At the r2SCAN meta-GGA level, LaAu3Ga2 in C2/m shows a formation enthalpy of -0.60 eV per atom.
At the r2SCAN meta-GGA level, AgNbO3 in R-3 shows a formation enthalpy of -2.08 eV per atom.
According to r2SCAN meta-GGA, Tl2Ag2PtO6 in C2/m has a formation enthalpy of -0.58 eV per atom.
According to r²SCAN+rVV10, C3H2CuN7 in P21/c has a formation enthalpy of 0.14 eV per atom.
According to r2SCAN meta-GGA, BaAuIn2Ga in Imm2 has a formation enthalpy of -0.57 eV per atom.
At the r²SCAN+rVV10 level, NaLiPaBr6 in P-31c shows a formation enthalpy of -1.73 eV per atom.
At the r2SCAN meta-GGA level, Y2Au2Sn in P42/mnm shows a formation enthalpy of -0.92 eV per atom.
At the r2SCAN meta-GGA level, AgAu5Bi in P4/mmm shows a formation enthalpy of 0.03 eV per atom.
At the r2SCAN meta-GGA level, CuAuZnAl in F-43m shows a formation enthalpy of -0.21 eV per atom.
At the r²SCAN+rVV10 level, Na2BeSnCl6 in R3 shows a formation enthalpy of -1.68 eV per atom.
At the r²SCAN+rVV10 level, Ag3ThI2Br6 in C2/m shows a formation enthalpy of -0.96 eV per atom.
According to r2SCAN meta-GGA, Ba2Mg in P4/mmm has a formation enthalpy of -0.03 eV per atom.